{"compound": "Fe2PtPd3Ni2", "space_group": "Pmm2", "system": "ε_biax = +1.6% in the (001) plane", "method": "DFT (PBEsol)", "cell parameter a [Å]": 3.776, "unit cell dimension b [Å]": 3.812, "lattice parameter c [Å]": 7.304, "calculated density [g/cc]": 11.74, "avg. NN distance rNN [Å]": 2.581, "minimum first-shell coordination distance d_min of Pd [Å]": 2.532}
{"compound": "HgZnTe2", "space_group": "P3m1", "method": "DFT (PBEsol)", "cell parameter a [Å]": 4.436, "lattice parameter c [Å]": 7.326, "calculated density [g/cc]": 6.934, "avg. NN distance rNN [Å]": 2.685}
{"compound": "CuSbPCl", "space_group": "P3m1", "method": "PBE+D3(BJ)", "cell parameter a [Å]": 3.723, "lattice parameter c [Å]": 6.801, "calculated density [g/cc]": 5.121, "avg. NN distance rNN [Å]": 2.545}
{"compound": "Ba2BiTaO6", "space_group": "Pmm2", "system": "ε_biax = +3% in the (100) plane", "method": "DFT (PBE)", "cell parameter a [Å]": 4.030, "unit cell dimension b [Å]": 8.282, "lattice parameter c [Å]": 5.741, "calculated density [g/cc]": 6.592, "avg. NN distance rNN [Å]": 2.143, "minimum first-shell coordination distance d_min of Bi [Å]": 2.202}
{"compound": "Janus PtSSe", "space_group": "P3m1", "system": "ε_biax = +1.6% in the (0001) plane", "method": "PBE+D3(BJ)", "cell parameter a [Å]": 3.736, "lattice parameter c [Å]": 4.600, "calculated density [g/cc]": 9.140, "avg. NN distance rNN [Å]": 2.465, "minimum first-shell coordination distance d_min of Pt [Å]": 2.443, "largest Pt–ligand distance in the first coordination shell [Å]": 2.507}
{"compound": "α-molybdenum disilicide", "space_group": "I4/mmm", "system": "at 16 gigapascals", "method": "DFT (PBEsol)", "cell parameter a [Å]": 3.117, "lattice parameter c [Å]": 7.678, "calculated density [g/cc]": 6.772, "avg. NN distance rNN [Å]": 2.546, "minimum first-shell coordination distance d_min of Mo [Å]": 2.546, "largest Mo–ligand distance in the first coordination shell [Å]": 2.565, "experiment": "MoSi2 (C11b, I4/mmm) at ambient pressure: a = 3.206, c = 7.846 Å, density = 6.3 g/cm³"}
{"compound": "HfSSe", "system": "2D sheet", "method": "DFT (PBE)", "cell parameter a [Å]": 3.706, "unit cell dimension b [Å]": 6.407, "avg. NN distance rNN [Å]": 2.595, "height difference Δz between the highest and lowest atoms [Å]": 3.235}
{"compound": "cubic Mn3Ga", "space_group": "Fm-3m", "method": "DFT (PBE)", "remark": "not the ground state", "cell parameter a [Å]": 5.752, "calculated density [g/cc]": 8.187, "avg. NN distance rNN [Å]": 2.491, "minimum first-shell coordination distance d_min of Mn [Å]": 2.491, "largest Mn–ligand distance in the first coordination shell [Å]": 2.491, "experiment": "Mn3Ga (D0_3, Fm-3m): a = 5.91 Å (cubic, out-of-plane parameter, film on V (001)); Mn3Ga (tetragonal, I4/mmm): density = 7.184 g/cm³ (300 K, from X-ray cell)"}